DFT results

## O-vacancy defect in amorphous InGaZnO4, structure 8, 168 atoms per cell, E_F = E_C, μ = ½E(O2)
HSE06 results
remark: a learned potential made the glass; not checked against measurements; corrected for the glass's own relaxation
minimum formation energy among the sites for charge +2: 2.15 eV